Calculated properties

compound; case; theory; remark; dissociation energy at 0 K [eV]
reaction HfH3(g) → HfH2(g) + H(g); -; ωB97M-V//ωB97X-D3(BJ); "not checked against measurements; spin-contaminated"; 3.14
the gas-phase dissociation MoH2F4 → MoHF4 + H; -; ωB97M-V//ωB97X-D3(BJ); not checked against measurements; 1.49
gas-phase dissociation Hdmamp → (CH3)2NCHC(CH3)2OH + H; parent molecule: 1-dimethylamino-2-methyl-2-propanol; B2GP-PLYP-D3(BJ)//ωB97X-D3(BJ); not checked against measurements; 3.82
gas-phase dissociation BMe3(NMe3) → BMe3 + NMe3; -; r2SCAN-D4//ωB97X-D3(BJ); not checked against measurements; 0.60
Sb(SiH3)(g) dissociating to Sb(g) and SiH3(g); -; B2GP-PLYP-D3(BJ)//ωB97X-D3(BJ); not checked against measurements; 2.18
gas-phase dissociation tBuNH2 → (CH3)2CNH2 + CH3; parent molecule: tert-butylamine; r2SCAN-D4//ωB97X-D3(BJ); not checked against measurements; 3.03
reaction RuHCl2(g) → RuCl2(g) + H(g); -; CCSD(T)//ωB97X-D3(BJ); not checked against measurements; 2.29
gas-phase dissociation SiCl2(NEtMe) → SiCl(NEtMe) + Cl; -; PBE0-D3(BJ)//ωB97X-D3(BJ); not checked against measurements; 2.85